Crystal; Space group; Method; Remark; Mixing enthalpy with respect to Cm InAlO3 and Cm ScAlO3 [meV/atom]
ScInAl2O6; Cm, No. 8; DFT-LDA; doubtful: it includes the strain energy of another functional's geometry; 40.18